First-principles data

Compound, Symmetry, System, Theory, Remark, Result, experimental value
Ba5Ca intermetallic, P4/mmm, -, HSE06 hybrid DFT, -, density of states within about 0.2 eV of the Fermi level 1.020 states/eV per atom, -
InGaAl3As5, Cm, "neutral As vacancy (site 2 of 5), 30-atom cell", r2SCAN+rVV10, doubtful, net spin moment of the cell 0.333 μB; largest spin moment on one atom 0.043 μB, -
Au3Cu intermetallic, Pm-3m, "(311) facet, 4.8 Å film", DFT (PBEsol), -, density of states within about 0.2 eV of the Fermi level 0.290 states/eV per atom, -
hafnium tungsten titanium carbide (HfWTi3C5), R3m, "neutral Ti on the Hf site (Ti(Hf)), 40-atom cell", DFT (PBEsol), -, density of states within about 0.4 eV of the Fermi level 0.258 states/eV per atom, -
iron cobalt silicide (FeCoSi), P-62m, "neutral Fe on the Co site (Fe(Co)), 27-atom cell", r2SCAN meta-GGA, -, density of states within about 0.4 eV of the Fermi level 0.497 states/eV per atom; spin polarisation near the Fermi level -57.74 %; net spin moment of the cell 28.91 μB; largest spin moment on one atom 2.674 μB, -
Ag4GeSb3Te8, R-3m, -, MS-PBEl, -, density of states within about 0.4 eV of the Fermi level 0.309 states/eV per atom, -
hafnium tin selenide (HfSn2Se6), P-3m1, "neutral Se on the Sn site (Se(Sn)), 36-atom cell", HSE06+D3(BJ), -, theoretical widest gap near the Fermi level 1.208 eV; theoretical gap between filled and empty levels 1.208 eV, -
Ba2Sr6Ca intermetallic, C2/m, "(100) facet, 18.7 Å film", DFT-LDA, -, work function 0.93 eV, -
TaW2 intermetallic, I4/mmm, "Ti replacing W (Ti(W)), 1 in 18", HSE06 hybrid DFT, -, density of states within about 0.4 eV of the Fermi level 0.507 states/eV per atom, -
Ti4NbCN4, I4/mmm, -, TM, -, density of states within about 0.4 eV of the Fermi level 0.415 states/eV per atom, -
tin chloride (SnCl2), C2/m, "isolated sheet, 1 layer", TASK, -, theoretical band gap 3.54 eV, bulk SnCl2 (Pnma): band gap = 3.9 eV
palladium telluride (Pd4Te), Fdd2, "(010) facet, 13.2 Å film", r2SCAN meta-GGA, doubtful: it includes the strain energy of another functional's geometry, surface energy 0.59 J/m2, -
W4MoO12, I4/mmm, "Ta substituting for W, 1 in 8", r2SCAN meta-GGA, -, density of states within about 0.4 eV of the Fermi level 0.304 states/eV per atom; spin polarisation near the Fermi level 6.21 %; largest spin moment on one atom 1.246 μB, -
ordered InAs0.75Sb0.25, Pmm2, -, DFT-LDA, -, theoretical gap between filled and empty levels 0.000 eV, -
IrNi intermetallic, R-3m, -, r2SCAN meta-GGA, -, lattice constant a 2.655 Å; lattice constant c 12.35 Å; density 16.58 g/cm³; mean distance to the nearest neighbour 2.566 Å; shortest distance between two atoms 2.566 Å, -
Mg3La intermetallic, P63/mmc, "(0001) facet, 7.9 Å film", vdW-DF-C09, doubtful: it includes the strain energy of another functional's geometry, surface energy 1.00 J/m2, -
CaScSb, I4/mmm, "(100) surface, 8.9 Å film", mBEEF, doubtful: it includes the strain energy of another functional's geometry, surface energy 0.89 J/m2, -
Ag2CdGeS4, Pmn21, "V substituting for Ag, 1 in 8", r2SCAN+D3(BJ), doubtful: it includes the strain energy of another functional's geometry, substitution energy 0.19 eV, -
silver gallium aluminum selenide (Ag3Ga2AlSe6), I-4, -, PET-OMat-S+D3(BJ) (machine-learned potential), -, energy of formation -0.45 eV/atom, -
palladium copper bromide (PdCuBr6), C2/m, -, HSE06+D3(BJ), -, net moment 0.12 μB/atom, -
Rh5AgIn4, P4/mmm, "(101) surface, 9.4 Å film", r2SCAN+D3(BJ)-ATM, -, surface energy 2.15 J/m2, -
ordered Ga0.4Al0.6As0.8Sb0.2, Imm2, "(010) facet, 6.1 Å film", DFT-LDA, doubtful, work function 4.94 eV, -
Ir6Zn5Ge, Cmmm, "neutral Zn vacancy (site 3 of 3), 36-atom cell, from the pure elements", r2SCAN+SOC, doubtful: it includes the strain energy of another functional's geometry, defect formation energy 2.46 eV, -
Ge5Si, C2/m, "(100) facet, 11.9 Å film, hydrogen-capped", HSEsol, -, electron affinity 3.17 eV, -